{"compound": "trigonal Nb2V5Cu3", "space_group": "No. 164", "method": "r2SCAN", "largest atomic magnetic moment [μ_B]": 1.50, "magnetic polarization J [T]": 0.02, "absolute DOS spin polarization at EF [%]": 7}
{"compound": "triclinic Mg8Fe2O11", "space_group": "No. 2", "method": "r2SCAN", "largest atomic magnetic moment [μ_B]": 3.89, "magnetic polarization J [T]": 0.00, "ferromagnetic stabilization energy relative to the lowest competing magnetic order [meV per magnetic atom]": -2}
{"compound": "monoclinic Mn11W3N14", "space_group": "No. 5", "method": "r2SCAN", "largest atomic magnetic moment [μ_B]": 3.69, "magnetic polarization J [T]": 0.00, "absolute DOS spin polarization at EF [%]": 0.00, "ferromagnetic stabilization energy relative to the lowest competing magnetic order [meV per magnetic atom]": -345}
{"compound": "ScAlNb2Te6", "space_group": "P3m1", "method": "r²SCAN+rVV10", "remark": "the magnetic order is undecided", "largest atomic magnetic moment [μ_B]": 0.49, "magnetic polarization J [T]": 0.02, "absolute DOS spin polarization at EF [%]": 69, "ferromagnetic stabilization energy relative to the lowest competing magnetic order [meV per magnetic atom]": 0.0}